Simulation summary

r2SCAN+rVV10 gives a freestanding HfO₂ membrane with (1̄11) faces and 5 cation layers, derived from the monoclinic P21/c polymorph (with 1 HF taken up on each face per 44 Å² cell) (remark: not checked against measurements) a surface energy σ (mean of both faces, relative to the crystal and free HF at 0 K) of 0.69 J m⁻², an E_rel w.r.t. monoclinic P21/c bulk and HF(g) at 0 K of 187.2 meV per cation and a ΔE per adsorbed HF with respect to the clean film (negative when adsorption is favored) of -2.219 eV.
r2SCAN on HSE06 geometries predicts that the complex formed by the hydrogen interstitial and a nitrogen-site vacancy (Hᵢ–V_N) in h-boron nitride (at the measured lattice, charge +1, spin 1/2, about Cs symmetry, nucleus: B with 2 N at 1.39 to 1.40 Å, with the most spin, mean of 2 alike) (remark: this charge is never the stable one; in a test radical the isotropic part was over 25% off the all-electron value) has an a_iso(¹¹B) of 170 MHz and a b(¹¹B) (A∥ = a + 2b) of 18.3 MHz.
B2GP-PLYP-D3(BJ)//ωB97X-D3(BJ) predicts that the loss of Br⁻ from C₂F₃Br on gas-phase electron attachment to leave neutral C₂F₃ (parent molecule: bromotrifluoroethylene) (remark: not checked against measurements) has a minimum energy thermochemically required for the reaction at 0 K of 0.22 eV.
optB88-vdW//rev-vdW-DF2 gives cyclo[C(CH2CH3)CH2CH2CH2CHCH] adsorbed on Mo(111) (remark: the same calculation in rev-vdW-DF2 missed its lab check) a formation energy with CH₄(g) and H₂(g) as reference states of 5.02 eV.
r2SCAN ΔSCF on r2SCAN+rVV10 geometries gives an O atom (in a molecule with no bond to the surface; bonded to H and O; donating an H bond to O; one of 2 alike) of intact adsorbed H2O2 on am-SiO₂ with a surface OH concentration of 4.1 per nm² (coverage 0.69 per nm²) (remark: not checked against measurements; one small patch, and a learned potential made the glass; the surface is metastable, as it has a lower form) an initial-state part of the O 1s shift (relative to O bonded to H and O in gaseous H2O2) of 0.45 eV.
ωB97M-V/SMD//B3LYP-D4 with 12 explicit outer waters gives aqueous [B(OH)3] (trigonal planar, singlet) an average total charge on the outer waters (IAO analysis) of 0.08 e.
RPBE//r2SCAN+rVV10 gives the reaction Zn* + F* + Al(CH3)3(g) → Zn(CH3)* + AlF(CH3)2(g) at the added Zn atom (originally bonded to 5 F) on ZnF₂(110) plus one ZnF₂ unit (1.65 nm² cell) (remark: not checked against measurements) a reaction energy of the ligand uptake step of -1.51 eV.
r2SCAN-D4//ωB97X-D3(BJ) predicts that dissociative ionization of gaseous RuHF₂ into RuHF + F⁺ + 2 e⁻ by electron impact (remark: not checked against measurements; a ground state's spin is unsure) has a minimum energy thermochemically required for the reaction at 0 K of 22.58 eV.
rev-vdW-DF2 predicts that a parallel heterobilayer of PtSe₂ on HfS₂ with AbC AbC stacking (sites lettered from the bottom, anions in capitals, strained to a common lattice) (remark: not checked against measurements) has a valence band edge referenced to the upper vacuum level of -5.767 eV and a CBM energy referenced to the top-surface vacuum level of -5.340 eV.
ωB97M-V//ωB97X-D3(BJ) gives gaseous Sb(NMe2) (name: (dimethylamido)antimony) (remark: a ground state's spin is unsure) a multiplicity of the electronic ground state of 3.
r2SCAN-D4//ωB97X-D3(BJ) gives the gas-phase dissociation Zr(NH2)(NMe2)2 → Zr(NH2)(NMe2) + NMe2 (remark: not checked against measurements; a ground state's spin is unsure) a bond dissociation energy (BDE) at 0 K of 3.83 eV.
HSE06 ΔSCF on r2SCAN+rVV10 geometries predicts that an N atom (bonded to 2 C and Ta; N-C 1.45 to 1.46 Å, N-Ta 1.98 Å) of intact adsorbed Ta(NMe2)5 on Si(100)-(2×1) with every dimer capped by one OH and one H, the OH groups aligned on one side of the row (coverage 0.85 per nm²) (remark: not checked against measurements) has a core-level N 1s binding-energy shift (relative to N bonded to 2 C and Ta in gaseous Ta(NMe2)5, 1.45, 1.45 and 1.98 Å from its heavy neighbours) of -0.65 eV.
HSE06 (relaxed in HSE06) predicts that O-site vacancy in the amorphous phase of Ga₂O₃ (mean over samples) (remark: a learned potential made the glass; not checked against measurements; the RPA puts such levels lower in energy) has a (+2/0) charge transition level below the conduction band minimum, between the most stable site of each charge state of 0.34 eV.
RPBE on rescaled r2SCAN geometries predicts that the nitrogen interstitial (Nᵢ) in copper dialuminide (space group I4/mcm, #140) (most stable site, N next to 4 Al, N taken from NH3 with release of H2) (remark: not checked against measurements) has a solution energy E_sol excluding zero-point energy of 0.02 eV and a solution energy with zero-point vibrational energy (ZPVE) evaluated at the r2SCAN level of -0.38 eV.
ωB97M-V/SMD//B3LYP-D4 gives the aqueous cleavage of the Si-O bond of Si(CH3)2(OH)-OH (a cluster model of a low-k organosilicate) by HF (3 further explicit waters, etchant at 1 mol/L, associative path) (remark: this method missed its lab check; in ωB97M-V/SMD it lies below a neighboring minimum, so is no barrier from that side) a free energy of the second transition state (Si–O bond breaking and 2 hydrogen transfers) with respect to the isolated reactants at 25 °C of 79.2 kJ/mol.
r²SCAN predicts that an O atom (bonded to 1 In and 2 Ga; 3.61 Å from the defect) at interstitial H (charge -1; as H on metal; nearest metals Ga at 1.7 Å, Zn at 1.7 Å, In at 3.0 Å, Ga at 3.0 Å and In at 3.2 Å) in amorphous In-Ga-Zn-O (In:Ga:Zn = 2:2:1) (remark: not checked against measurements; a learned potential made the glass; usually not the lowest form at this charge; includes a lasting rearrangement of the glass; without the cell's charged background, about 0.2 eV higher per unit of positive charge; with the core hole its sign may differ) has a ΔEB(O 1s, initial state) with respect to the pristine-film O average of -0.09 eV and an initial-state O 1s core-level binding energy shift relative to the same atom in the defect-free structure of 0.18 eV.
harmonic transition-state theory on optB88-vdW//rev-vdW-DF2 predicts that the surface reaction CH₃NH₂_ads → CH₃NH_ads + H_ads on NiAl(110), Al/Ni termination (remark: the same calculation in rev-vdW-DF2 missed its lab check on barriers) has a base-10 logarithm of the forward reaction rate constant in s⁻¹ at 200 °C of 3.5, a base-10 logarithm of the forward reaction rate constant in s⁻¹ at 300 °C of 5.2, a base-10 logarithm of the forward reaction rate constant in s⁻¹ at 400 °C of 6.4, a log₁₀(k_−1/s⁻¹), reverse step, per site with θ = 1 for each reacting adsorbate, T = 300 °C of 6.6 and a base-10 logarithm of the reactive sticking coefficient at 300 °C of -2.3.
GGA-PBEsol predicts that wurtzite ZnO alloyed with Sr at 25% of the cation sites (stress-free, one quasi-random Zn36Sr12O48 cell) (remark: not checked against measurements) has an ε11^S (static, ⊥ c) of 10.26 and a κ33 (static, fixed strain) of 11.83.
r²SCAN predicts that Cd₇Sc (space group Cmcm, #63) (r2SCAN structure, axes a < c < b) has a Sharvin conductance per unit area through the (111) plane of 0.435 ×10¹⁵ S/m².
DD-PBE0 gives Cl on O's site in amorphous InGaZnO4 (at an O site originally bonded to Ga at 1.93 Å, Zn at 1.95 Å, Ga at 1.97 Å, Fermi level at the conduction band minimum, against ½Cl2 and ½O2) (remark: a learned potential made the glass; not checked against measurements; one site in one model; includes a lasting rearrangement of the glass) a formation energy at charge -1 of 2.41 eV.
HSE predicts that LaRhIn2 (space group Cmcm) (r2SCAN structure, axes a < c < b) has a Sharvin conductance per unit area through the (111) plane of 0.359 ×10¹⁵ S/m².
binary-encounter-Bethe (BEB) theory on Hartree-Fock orbitals with an ωB97M-V threshold gives gaseous MoCp2F (name: bis(cyclopentadienyl)fluoromolybdenum) (remark: not checked against measurements; its ionization threshold is unsure; Hartree-Fock's electronic state may differ from DFT's) a total electron-impact ionization cross section at 8 eV of 0.275 Å², a total electron-impact ionization cross section at 10 eV of 0.989 Å², a total electron-impact ionization cross section at 12 eV of 2.52 Å², a total electron-impact ionization cross section at 15 eV of 4.81 Å², a total electron-impact ionization cross section at 20 eV of 10.0 Å² and a total electron-impact ionization cross section at 30 eV of 18.1 Å².
r2SCAN+rVV10 predicts that SiH2(NMe2)2 adsorbed on a free monolayer of MoS2 (coverage 0.72 per nm², intact) has an energy cost of deforming the surface to its adsorbed geometry of 0.00 eV, a molecular deformation energy on adsorption of 0.04 eV, an E_int between the deformed adsorbate and surface of -0.50 eV and a dispersion component of the adsorption energy from the nonlocal correlation functional of -0.36 eV.
r²SCAN predicts that a Zn atom (neighbours O at 1.87, 1.94, 2.04 and 2.28 Å; nearest metal Zn at 2.84 Å; 3.22 Å from the defect) at an O vacancy (charge +1; the missing O was bonded to 1 Ga and 2 Zn; nearest metals Ga at 1.5 Å, Zn at 2.1 Å, Zn at 2.2 Å, Ga at 2.9 Å and Ga at 3.2 Å) in amorphous oxide of Ga and Zn in the atomic ratio 1:1 (remark: a learned potential made the glass; this form is never the stable one in HSE06) has a Ns↑ − Ns↓ in the atom's PAW sphere of 0.004 electrons, a p-orbital spin population in the atom's PAW sphere of 0.002 electrons and a d-projected spin population within the atomic PAW sphere of 0.001 electrons.
transition-state theory on RPBE//r2SCAN+rVV10 gives the reaction AsH3(g) → AsH2* + H* (dissociative adsorption; AsH2 goes to the Si atom and H to the Ge atom) at the two atoms of one dimer (bare Ge and bare Si) on 2×1-reconstructed clean Ge(001) (2.56 nm² cell) (remark: r2SCAN+rVV10 missed its lab check on barriers) a log10 of the rate in s⁻¹ per unoccupied site for gas-phase reactant at 1 Torr crossing the barrier at 300 °C of -1.0, a log10 of the rate in s⁻¹ per unoccupied site for gas-phase reactant at 1 Torr crossing the barrier at 400 °C of -0.5, a log10 of the rate in s⁻¹ per unoccupied site for gas-phase reactant at 1 Torr crossing the barrier at 500 °C of -0.1, a log10 of the rate constant in s⁻¹ from the adsorbed state at 300 °C of 7.6, a log10 of the rate constant in s⁻¹ from the adsorbed state at 400 °C of 8.3 and a log10 of the rate constant in s⁻¹ from the adsorbed state at 500 °C of 8.9.
PBEsol + Kubo-Greenwood predicts that Al randomly substituted for Ni in Al₃Ni₂ (space group P3̄m1, #164) (6.0 per 100 lattice sites, or 15% of the Ni sites, atoms at rest, averaged over directions) (remark: not checked against measurements) has a residual (zero-temperature) resistivity of 33.5 uOhm cm and a specific residual resistivity of the defects ρ0/c of 5.6 μΩ cm per % of sites.
rev-vdW-DF2 predicts that tetragonal WSi₂(112) slab, Si-terminated, with adsorbed atomic Cl (remark: this method missed its lab check) has an adsorption energy E_ads (negative = bound) of -3.82 eV and a formation energy with HCl(g) and H₂(g) as reference states of -1.54 eV.
PBE0-D3(BJ) on r2SCAN+rVV10 geometries predicts that one H2 molecule in fluorinated silicate glass (SiOF) containing 7 at.% F (Si₃₆F₈O₆₈ cell) (at one cell's lowest site, centred 2.97 Å from the nearest atom of the undisturbed glass, closest contact H to F 2.71 Å) (remark: not checked against measurements; the glass is a bond-switching model) has a gas insertion energy E_ins (w.r.t. the free gas, negative for binding) of -0.14 eV.
r2SCAN + spin-orbit coupling predicts that BaPd (space group Cmcm) (r2SCAN structure, axes a < c < b) has a Sharvin conductance per unit area through the (111) plane of 0.0785 ×10¹⁵ S/m².
optB88-vdW//rev-vdW-DF2 predicts that the decomposition of SiHI* into SiH* and I* over Si/Ti-terminated TiSi₂(131) in the C54 phase (lattice constants ordered a < b < c) (remark: not checked against measurements) has a reaction energy with each species adsorbed separately of -0.55 eV.
r2SCAN+rVV10 gives Mo-substituted orthorhombic Pca2_1 Hf₀.₅Zr₀.₅O₂ (Mo on 12.5% of cation sites) compensated by vacancies on 6.25% of cation sites (stress-free, one quasi-random Zr14Hf12Mo4O64 cell, single domain, axis 1 the long one and 3 along the polarization as counted from fluorite) (remark: not checked against measurements; functionals disagree widely) a d33,f with in-plane substrate clamping, along c of -3.94 pm/V.
r²SCAN predicts that interstitial oxygen in amorphous gallium zinc oxide (Ga:Zn = 1:2) (at a site where it rests at charge 0 as a peroxide ion, with O bonded to Ga at 1.95 Å, Zn at 2.07 Å, Zn at 2.25 Å, and O bonded to Zn at 2.07 Å, Zn at 2.09 Å) (remark: a learned potential made the glass; not checked against measurements, and a related check on crystals missed; a single hole may be bound too weakly; one site in one model) has an E_CBM - E(0/1−) of 1.32 eV, an E_CBM - E(1−/2−) of 1.14 eV, an E(0/1−) - E_VBM of 0.22 eV and an E(1−/2−) - E_VBM of 0.40 eV.